First-principles data

Compound; Space group; Method; Ba 5p PDOS per atom integrated over occupied states; Ba 5p-band center vs. VBM (occupied states) [eV]; Cu 3d PDOS per atom integrated over occupied states; Cu 3d-band center vs. VBM (occupied states) [eV]; Si 3p PDOS per atom integrated over occupied states; Se 4p PDOS per atom integrated over occupied states
BaCu2SiSe4; P3221; r2SCAN; 6.0; -13.02; 9.8; -1.64; 2.3; 4.9